Sc4HfAl3 (space group P4/mmm) was studied in r2SCAN, where its volume equals 20.3 Å³/atom. Rb₂PuBr₄ (rubidium plutonium bromide) (space group C2/m) was studied in r2SCAN+rVV10, where its formation energy equals -1.90 eV/atom. CrRhSnO₆ (chromium rhodium tin oxide) (space group P4₂nm) was studied in r2SCAN+U, where its nearest neighbours (Cr–O) equals 1.93 Å, its nearest neighbours (Rh–O) equals 1.95 Å and its nearest neighbours (Sn–O) equals 2.03 Å. the Sr-Pt-Cu compound Sr₂Pt₅Cu₅ (space group Pmmm) was studied in r2SCAN, where its theoretical band gap with spin-orbit coupling equals 0.00 eV. Within r2SCAN, LaNi3GaB (space group P6/mmm) is found to have a nearest neighbours (Ni–B) of 2.04 Å, a nearest neighbours (Ni–Ga) of 2.50 Å, a nearest neighbours (La–Ni) of 2.99 Å and a nearest neighbours (La–Ga) of 3.09 Å. BaPbO₂ (barium lead oxide) (space group P2₁/c) was studied in r2SCAN, where its volume equals 20.2 Å³/atom. AcZnPa₂N₅ (actinium zinc protactinium nitride) (space group I4/mcm) was studied in r2SCAN, where its nearest neighbours (Zn–N) equals 2.01 Å, its nearest neighbours (Pa–N) equals 2.17 Å and its nearest neighbours (Ac–N) equals 2.87 Å. Within r2SCAN+rVV10, C₅H₁₀N₂O₇P₂ (space group P-1) is found to have an electrons per atom (filled shells, O 2p) of 5.0, a band centre from the valence band top (filled shells, O 2p) of -3.29 eV, an electrons per atom (filled shells, N 2p) of 3.4 and a band centre from the valence band top (filled shells, N 2p) of -6.07 eV.